Computed values

ordered Mg0.25Cd0.75Se0.25Te0.75 (P3m1), uniaxial strain ∥ [11-20]: -1.5% by HSE06 -> frequency of the lowest Γ-point optical mode (negative values denote imaginary frequencies) 25.56 1/cm
Co2PtNi (I4/mmm), -3% biaxial strain in the (100) plane, other dimensions held by HSE06 -> magnetic moment 1.32 μ_B/atom
ordered Sr0.5Ca0.5O (P4/nmm), (2,2) superlattice by GGA-PBEsol -> lattice thermal conductivity at 300 K, averaged over x, y and z 6.646 W/(m·K), in-plane (⊥ c) lattice thermal conductivity at 300 K 7.035 W/(m·K), κL,c(300 K) 5.866 W/(m·K), average lattice thermal conductivity of the isotopically pure crystal at 300 K 6.668 W/(m·K)
VSe (P63/mmc), -1.6% biaxial strain in the (0001) plane by MACE-MPA-0 (machine-learned potential) (remark: not the ground state; without LO-TO splitting) -> highest phonon wavenumber at q = 0 (without LO–TO splitting) 204 1/cm
Cr6O (P-31m) by r²SCAN -> formation energy from the elements 0.15 eV/atom
ordered HfTa1.5Nb0.5C2 (C2) by r²SCAN -> formation energy from the elements -0.81 eV/atom
Na3Cu2AuC6 (C2/m) by SOGGA11 -> polycrystalline shear modulus in the Voigt-Reuss-Hill approximation 14.59 GPa, E_VRH 38.12 GPa, highest zone-center phonon frequency of the computed cell 1969 1/cm, ν_VRH 0.306, polycrystalline longitudinal sound velocity 4.122 km s⁻¹, speed of sound (shear waves, polycrystal) 2.179 km s⁻¹
VNi2 (Cmcm) by BLYP -> N(E) within ~0.2 eV of EF 0.793 states/eV per atom, spin polarisation in the vicinity of the Fermi level 8.66 %, largest local magnetic moment (spin contribution) 0.400 μ_B